DFT results

Cs2AgCrCl6 (P-3m1) (+2% uniaxial strain along [11-20]) was studied in PET-OMat-S (machine-learned potential), where its strain energy per atom equals 0.586 meV atom⁻¹ and its uniaxial tensile stress (negative in compression) equals 0.293 GPa.
Within DFT (PBE), Al3PAs2 (P3m1, trigonal) (-1% strain applied along the [11-20] axis) is found to have a strain energy per atom of 0.810 meV atom⁻¹ and a uniaxial tensile stress (negative in compression) of -1.130 GPa.
Within PET-OMat-S (machine-learned potential), HfZrN2 (P-6m2) (+1.6% uniaxial strain along [1-100], other dimensions held) is found to have a strain energy per atom of 4.119 meV atom⁻¹ and a uniaxial tensile stress (negative in compression) of 6.864 GPa.
Within MACE-MPA-0 (machine-learned potential), PbSi5 (P3m1, trigonal) (uniaxially strained by +2.4% along [0001], zero transverse strain) is found to have a strain energy per atom of 5.165 meV atom⁻¹ and a uniaxial tensile stress (negative in compression) of 2.848 GPa.
Within PBE+D3, BiSbTe2 (P3m1) (-1.2% biaxial strain in the (0001) plane) is found to have a strain energy per atom of 2.200 meV atom⁻¹ and an average in-plane normal stress (+ tensile, − compressive) of -0.887 GPa.
Within PET-OMAD-S (machine-learned potential), Ti3Ta2Al11 (P4mm, tetragonal) (+3.6% strain applied along the [100] axis) is found to have a strain energy per atom of 8.386 meV atom⁻¹ and a uniaxial tensile stress (negative in compression) of 4.775 GPa.
Within DFT (PBE), Ba2FeTaO6 (P4/mmm) (+3% biaxial strain in the (001) plane, other dimensions held) (remark: not the ground state; doubtful) is found to have a strain energy per atom of 25.23 meV atom⁻¹.
ordered SrHf0.5Zr0.5O3 (P4/mcc, tetragonal) (biaxially strained by +1.5% in the (001) plane) was studied in SevenNet-l3i5 (machine-learned potential), where its strain energy per atom equals 5.441 meV atom⁻¹ and its average in-plane normal stress (+ tensile, − compressive) equals 4.026 GPa.